Calculated properties

## BaLaCuTe3 [Pnma]
r2SCAN+rVV10 and r2SCAN results
m_pol (holes): 0.78 mₑ

## MnNbTe4 [P2/m]
r2SCAN with spin–orbit coupling results
magnetocrystalline anisotropy energy per unit volume: 0.95 MJ/m³
magnetocrystalline anisotropy energy: 0.49 meV per magnetic atom
anisotropy field Ba: 8.2 T
magnetic hardness parameter: 3.74
theoretical maximum energy product: 17 kJ/m³

## hexagonal close-packed lutecium
DFT (r2SCAN) results
average Bader charge of Lu: 0.02 e

## Na(110) coating on γ-LiAlO2-type LiAlO2(100)
r2SCAN+rVV10 with HSE06 band edges results
electron barrier height: 1.65 eV

## Fe2GaAl [P4/mmm]
DFT (r2SCAN) results
G-modulus: 82.2 GPa
elastic modulus (E): 207 GPa
mass density: 6.76 g/cm³

## Y5AuGa4 [P4/mmm], 197Au Mössbauer resonance
DFT (r2SCAN) results
Mössbauer quadrupole splitting of gold: -0.05 mm/s

## Y4Cu2AuSb8 [I-42m]
DFT (r2SCAN) results
ratio of bulk modulus to shear modulus: 3.09

## TaVO5 [P2_1/c]
DFT (r2SCAN) results
binding energy E_pol of a hole polaron: 440 meV

## YTaFe2 [P4/mmm]
r2SCAN with spin–orbit coupling results
magnetocrystalline anisotropy energy per unit volume: -0.064 MJ/m³
magnetocrystalline anisotropy energy: -0.014 meV per magnetic atom

## Ba2CaPd3O6 [Fmmm], at 300 K
DFT (r2SCAN) results
frequency ω at which the normalized cumulative κL of 100 nm grains reaches 50%: 155 1/cm
frequency ω at which the normalized cumulative κL of 100 nm grains reaches 90%: 265 1/cm

## MnAu2(CN)8·8H2O [P-1]
r2SCAN+rVV10 results
η of the EFG at Mn: 0.27

## Nb(100)/ZnAs(100) interface
r2SCAN+rVV10 with HSE06 band edges results
remark: this method failed a lab check: a barrier's change between two metals on one substrate
electron barrier height: 0.69 eV
hole barrier height: 0.22 eV

## antiperovskite manganese nickel nitride
r2SCAN with spin–orbit coupling results
magnetocrystalline anisotropy energy per unit volume: -0.22 MJ/m³
magnetocrystalline anisotropy energy: -0.027 meV per magnetic atom

## low-cristobalite aluminium orthophosphate
DFT (r2SCAN) results
maximum Pockels coefficient r_max: 0.30 pm/V
largest product of the cubed refractive index and the Pockels coefficient: 0.96 pm/V
max. EO figure of merit n³r/εr (εr parallel to the field): 0.25 pm/V

## Cu2GaAlSe4 [I-42m], Mn on the Cu site, growth conditions most conducive to defect formation
r2SCAN with HSE06 band edges results
remark: further charges may be stable
defect formation energy at mid-gap: 0.47 eV

## PuNF [P4/nmm]
DFT (r2SCAN) results
electric field gradient Vzz at N: -0.051 ×10²¹ V/m²
η of the EFG at N: 0.00
modulus of the nitrogen nuclear quadrupole coupling e²Qq/h: 0.025 MHz
N NQR frequency ν_NQR (highest line): 0.019 MHz
electric field gradient Vzz at F: 2.15 ×10²¹ V/m²
η of the EFG at F: 0.00

## LiTlHPO3 [C2]
r2SCAN+rVV10 results
H a-axis RMS displacement at 298 K: 0.174 Å
rms displacement of H along the b axis at 298 K: 0.208 Å
rms thermal displacement of H atoms parallel to c at 298 K: 0.206 Å
P a-axis RMS displacement at 298 K: 0.121 Å
rms displacement of P along the b axis at 298 K: 0.113 Å
rms thermal displacement of P atoms parallel to c at 298 K: 0.112 Å

## AuAsO2 [C2]
r2SCAN+rVV10 results
one-dimensional r.m.s. amplitude of vibration of gold atoms at 0 K: 0.037 Å
one-dimensional r.m.s. amplitude of vibration of arsenic atoms at 0 K: 0.040 Å
one-dimensional r.m.s. amplitude of vibration of oxygen atoms at 0 K: 0.065 Å

## In2(HPO3)3 (indium(III) phosphite) [P6_3/m], at T = 300 K
DFT (r2SCAN) results
median relaxation time of heat-carrying phonons along the lowest-κ direction: 18 ps

## CaCuP4O12 [C2/c], at T = 300 K
DFT (r2SCAN) results
phonon thermal conductivity: 1.9 W/m·K
isotopically pure lattice thermal conductivity: 1.9 W/m·K
lattice thermal conductivity including grain-boundary scattering (100 nm grains): 1.6 W/m·K
lattice contribution to the thermal diffusivity: 0.91 mm²/s
heat-capacity-weighted anharmonic phonon linewidth as a percentage of frequency: 2.4

## Ru4Al3B2 [P4/mmm]
HSE06 with spin–orbit coupling results
thermoelectric power of the undoped crystal at 600 K with density-of-states scattering: 5 μV K⁻¹
thermoelectric power of the undoped crystal at 900 K with density-of-states scattering: -4 μV K⁻¹

## Bi2WO6 [Pca21], Cr on W's site, in the growth that favours it most
r2SCAN with HSE06 band edges results
energy of formation for net charge 0 with the electron chemical potential at the VBM: 1.11 eV
energy of formation for net charge -1 with the electron chemical potential at the VBM: 3.04 eV
energy of formation for net charge -2 with the electron chemical potential at the VBM: 5.06 eV
energy of formation for net charge -3 with the electron chemical potential at the VBM: 7.16 eV
energy of formation for net charge -4 with the electron chemical potential at the VBM: 10.32 eV

## TaON [C2/m], interstitial O
r2SCAN with HSE06 band edges results
(0/2+) transition level above the valence band: 1.56 eV
(0/2+) transition level below the conduction band: 1.81 eV
(2−/0) transition level above the valence band: 3.02 eV
(2−/0) transition level below the conduction band: 0.36 eV

## Mg3Al2Si3O12 [Ia-3d], at T = 300 K
DFT (r2SCAN) results
frequency ω at which the normalized cumulative κL of 100 nm grains reaches 50%: 101 1/cm
frequency ω at which the normalized cumulative κL of 100 nm grains reaches 90%: 473 1/cm

## CdIrBr6 [C2/m]
r2SCAN+rVV10 results
Ir spin moment magnitude (with SOC): 0.33 Bohr magnetons

## alpha-trisilicon tetranitride, interstitial Si
r2SCAN with HSE06 band edges results
(0/1+) donor level below the conduction band: 2.50 eV

## m-hafnium(IV) oxide, Ti on the Hf site, growth conditions most conducive to defect formation
r2SCAN with HSE06 band edges results
remark: further charges may be stable
defect formation energy at mid-gap: 0.44 eV

## CuAlS2(110) deposited on Si(110), fit 2
r2SCAN+rVV10 results
dipole-induced energy shift at the interface: -0.21 eV

## BaIrAl3 [Imma]
DFT (r2SCAN) results
electric field gradient Vzz at Ir: -12.4 ×10²¹ V/m²
η of the EFG at Ir: 0.92

## In2Sn3S7 [P2_1/m]
r2SCAN with spin–orbit coupling results
remark: The undoped crystal's own electrons and holes change the coefficient by 10 μV/K or more up to 10¹⁸ per cm³ at 600 K and up to 10¹⁹ at 900 K, and the second set's often at heavier doping and lower temperature too. Those values hang on the gap, and on giving electrons and holes the same relaxation time. r2SCAN usually makes a gap too narrow. HSE06 gives these bands a gap of 1.02 eV
undoped electrical conductivity normalised by relaxation time τ (third principal axis, 300 K): 3.8e-06 ×10¹⁸ per Ω m s

## FeGa3 (iron trigallide) [P4_2/mnm]
GW (G0W0@r2SCAN) results
calculated energy band gap: 0.65 eV

## V4Cr2Mn3 [P-3m1]
r2SCAN with spin–orbit coupling results
orbital moment of Cr for c-axis magnetisation: -0.007 Bohr magnetons
orbital moment μL of Cr for spins parallel to the a axis: -0.008 Bohr magnetons